First-principles data

r2SCAN+rVV10 run on SnPtS4 in P-3m1, No. 164, Pt-site Sb (Sb_{Pt}), 1/4 substitution (remark: doubtful: the moment doesn't fit the electron count, so bands are partly filled on this k-mesh) finished: M_tot per cell = 0.844 μB, maximum atom-resolved spin moment = 0.074 μB
DFT-PBE run on ordered Si2.5Ge0.5N4 in Pm, No. 6, neutral vacant N site (Va_{N}) (site 8 of 8), 28-atom supercell (remark: doubtful) finished: M_tot per cell = 0.332 μB, maximum atom-resolved spin moment = 0.054 μB
LAK run on NaCrSe2 in R-3m, No. 166, Cr-site Pt (Pt_{Cr}), doped with 14.3% platinum finished: M_tot per cell = 17.03 μB, maximum atom-resolved spin moment = 3.101 μB
PBEsol+D3 run on Ga3AlO6 in R3, neutral Ga vacancy (site 3 of 3), 40-atom cell finished: M_tot per cell = 3 μB, maximum atom-resolved spin moment = 0.529 μB
DFT-PBEsol run on Al5InN6 in P2/m, No. 10, neutral vacant Al site (Va_{Al}) (site 3 of 3), 24-atom supercell (remark: doubtful: the moment doesn't fit the electron count, so bands are partly filled on this k-mesh) finished: M_tot per cell = 0.802 μB, maximum atom-resolved spin moment = 0.093 μB
DFT-PBE run on MnP2O6 (manganese(II) metaphosphate) in P-31m, No. 162, neutral interstitial O (O_{i}), 27-atom supercell finished: M_tot per cell = 15 μB, maximum atom-resolved spin moment = 4.910 μB
DFT-PBEsol run on scheelite-type YAsO4 in I41/a, Hf substituting for Y, 1 in 4 finished: M_tot per cell = 1 μB, maximum atom-resolved spin moment = 0.147 μB
PBE0 run on Pb2ZrTiO6 (PZT 50/50) in Pmm2, No. 25, neutral antisite Zr on the Pb sublattice (Zr_{Pb}), 30-atom supercell (remark: doubtful) finished: M_tot per cell = 2 μB
PBE+D3 run on beta-Ge3N4 in P63/m, C substituting for N (site 2 of 2), 1 in 16 finished: M_tot per cell = 0.999 μB, maximum atom-resolved spin moment = 0.383 μB
PBE+D3(BJ) run on Hf3S5Se in P3m1, No. 156, S-site Sb (Sb_{S}) (site 5 of 5), 1/20 substitution (remark: doubtful: the moment doesn't fit the electron count, so bands are partly filled on this k-mesh) finished: M_tot per cell = 0.556 μB, maximum atom-resolved spin moment = 0.129 μB
WC run on ScInN2 in C2/m, neutral Sc vacancy (site 2 of 2), 24-atom cell (remark: doubtful) finished: M_tot per cell = 0.364 μB, maximum atom-resolved spin moment = 0.048 μB
rVV10 run on BP (boron phosphide) in P63/mmc, No. 194, neutral vacant P site (Va_{P}), 48-atom supercell (remark: doubtful: the moment doesn't fit the electron count, so bands are partly filled on this k-mesh) finished: M_tot per cell = 0.560 μB, maximum atom-resolved spin moment = 0.040 μB
DFT (r2SCAN) run on Mn5O8 in C2/m, No. 12, neutral interstitial Mn (Mn_{i}), 26-atom supercell finished: M_tot per cell = 5 μB, maximum atom-resolved spin moment = 3.756 μB
DFT-PBEsol run on ScTaO4 (scandium tantalate) in Cmmm, No. 65, O-site N (N_{O}) (next to 1 Sc and 2 Ta), -3% biaxial strain in the (100) plane ({110} in the parent tetragonal cell), 1/16 doping finished: M_tot per cell = 1 μB, maximum atom-resolved spin moment = 0.416 μB
DFT-PBE run on ordered Cd0.5Zn0.5S in R3m, No. 160, neutral vacant Cd site (Va_{Cd}), 28-atom supercell (remark: doubtful) finished: M_tot per cell = 0.497 μB, maximum atom-resolved spin moment = 0.062 μB
PBE+D3(BJ) run on In4TeSe2S in P3m1, As substituting for Se (site 2 of 2), 12.5% As (remark: doubtful: the moment doesn't fit the electron count, so bands are partly filled on this k-mesh) finished: M_tot per cell = 0.677 μB, maximum atom-resolved spin moment = 0.052 μB
WC run on HfSnSe4 in P-3m1, No. 164, Se-site I (I_{Se}) (next to 3 Hf), 1/16 substitution (remark: doubtful) finished: M_tot per cell = 0.332 μB, maximum atom-resolved spin moment = 0.073 μB
r2SCAN+rVV10 run on CsFeS2 in Imm2, No. 44, S-site P (P_{S}) (6-fold site), 1/16 substitution finished: M_tot per cell = 1 μB, maximum atom-resolved spin moment = 3.269 μB
DFT (LDA) run on AgNO2 (silver nitrite) in Imm2, No. 44, N-site C (C_{N}), 1/8 substitution (remark: doubtful: the moment doesn't fit the electron count, so bands are partly filled on this k-mesh) finished: M_tot per cell = 0.855 μB, maximum atom-resolved spin moment = 0.193 μB
DFT (LDA) run on TiSnS2Se2 in P3m1, No. 156, neutral vacant Se site (Va_{Se}) (next to 3 Ti), 24-atom supercell finished: M_tot per cell = 1.988 μB, maximum atom-resolved spin moment = 0.667 μB
DFT-PBEsol run on GeSi2N4 in I-42d, neutral N vacancy, 28-atom cell finished: M_tot per cell = 0.997 μB, maximum atom-resolved spin moment = 0.201 μB
DFT (LDA) run on MgGeN2 (magnesium germanium nitride) in P3m1, No. 156, Ge-site Bi (Bi_{Ge}), -0.5% biaxial strain in the (0001) plane (indexed on the ordered cell), 1 in 9 (remark: doubtful: the moment doesn't fit the electron count, so bands are partly filled on this k-mesh) finished: M_tot per cell = 0.778 μB, maximum atom-resolved spin moment = 0.166 μB
PBE+D3(BJ) run on WSeS (tungsten sulfoselenide) in P-6m2, No. 187, S-site Sb (Sb_{S}) (site 1 of 2), 1/12 substitution (remark: doubtful) finished: M_tot per cell = 0.185 μB, maximum atom-resolved spin moment = 0.029 μB
DFT (LDA) run on quartz-type germanium dioxide, neutral vacant Ge site (Va_{Ge}), 27-atom supercell (remark: doubtful) finished: M_tot per cell = 4 μB
DFT-PBEsol run on Al4PAs3 in Amm2, neutral Al vacancy (next to 4 As), 64-atom cell (remark: doubtful: the moment doesn't fit the electron count, so bands are partly filled on this k-mesh) finished: M_tot per cell = 0.506 μB, maximum atom-resolved spin moment = 0.051 μB
DFT (LDA) run on w-BN in P63mc, neutral N vacancy, 48-atom cell finished: M_tot per cell = 1 μB, maximum atom-resolved spin moment = 0.507 μB
DFT-PBE run on Ga2ScN3 in P63mc, neutral Ga vacancy (site 1 of 2), 48-atom cell finished: M_tot per cell = 3 μB, maximum atom-resolved spin moment = 0.569 μB
DFT-PBE run on LiCoF4 in P21/c, No. 14, neutral vacant Co site (Va_{Co}), 36-atom supercell (remark: not the ground state; doubtful) finished: M_tot per cell = 11 μB
DFT (r2SCAN) run on KNaSe in F-43m, Sb substituting for Se, 1 in 8 finished: M_tot per cell = 1 μB, maximum atom-resolved spin moment = 0.456 μB
DFT-PBEsol run on ordered Ga0.5Al0.5N in P3m1, No. 156, neutral interstitial Al (Al_{i}), 36-atom supercell finished: M_tot per cell = 1 μB, maximum atom-resolved spin moment = 0.212 μB
DFT (LDA) run on Cd3MnTe4 in Pmm2, I substituting for Te (next to 3 Cd and 1 Mn), 1 in 16 (remark: doubtful) finished: M_tot per cell = 0.062 μB, maximum atom-resolved spin moment = 4.565 μB
r2SCAN+rVV10 run on TiSnS3Se in P3m1, No. 156, S-site Sb (Sb_{S}) (site 1 of 3), (0001)-oriented, in-plane biaxial strain of +1.6%, 1 of 12 sites doped (remark: doubtful) finished: M_tot per cell = 0.244 μB, maximum atom-resolved spin moment = 0.061 μB